Compound, Symmetry, Functional, Remark, Volume [Å³/atom]
orthorhombic Al3 Ge4 Mo4 Si1, Imm2, r2SCAN+rVV10, -, 14.7
BaOsRhP2, I-4m2, HSEsol, -, 19.3
monoclinic Ba1 N2 O4 Sr1 Ta2, Cm, HSE06, doubtful, 13.4
tetragonal B1 Li1 S2, I4̄2d, PBEsol, -, 14.5
CuZnAs, F-43m, PET-OMAD-S (machine-learned potential), -, 15.8
monoclinic Pb1 S3 Sr2, C2/c, PBEsol, -, 26.4
monoclinic C2 Fe1 Sc2, C2/m, PBEsol, -, 12.6
monoclinic Al2 As4 Sr3, C2/m, PET-OMat-S (machine-learned potential), -, 27.4